DFT results

When YSc2GaN4 [Pmmm] is calculated with PET-OMAD-S (machine-learned potential) (remark: without LO-TO splitting), the ω_max(Γ) is 620 1/cm. When MoSi2-type Ti₂Zn is calculated with r2SCAN (remark: without LO-TO splitting), the ω_max(Γ) is 287 1/cm. When S₂SeSnZn₂ [#156] is calculated with PBEsol (remark: without LO-TO splitting), the ω_max(Γ) is 356 1/cm. When Ga₂Mn₂Y [#139] is calculated with r2SCAN (remark: not the ground state; without LO-TO splitting), the ω_max(Γ) is 226 1/cm. We ran PBEsol on Sc2S3 [Fddd] (remark: without LO-TO splitting) and found that its ω_max(Γ) is 369 1/cm. We ran PBEsol on AsLaPt [#109] (remark: without LO-TO splitting) and found that its ω_max(Γ) is 239 1/cm. When HfNbAg [P4/nmm] is calculated with MACE-MPA-0 (machine-learned potential) (remark: without LO-TO splitting), the ω_max(Γ) is 186 1/cm. When CaNa₂SSnTe₃ [#8] is calculated with PET-OMat-S (machine-learned potential) (remark: without LO-TO splitting), the ω_max(Γ) is 295 1/cm. We ran AM05 on Au₂CaMg [#123] (remark: without LO-TO splitting) and found that its ω_max(Γ) is 242 1/cm. When L10 NiPd is calculated with r2SCAN (remark: without LO-TO splitting), the ω_max(Γ) is 243 1/cm. When stannite-type copper cadmium tin selenide (-2.4% biaxial strain parallel to (100)) is calculated with r2SCAN (remark: without LO-TO splitting), the ω_max(Γ) is 233 1/cm. We ran rVV10 on Se₂Te [#5] (uniaxial strain ε = -2% along [010]) (remark: doubtful: it relaxed to a cell whose proportions differ from the given one's by over 8%; without LO-TO splitting) and found that its ω_max(Γ) is 164 1/cm.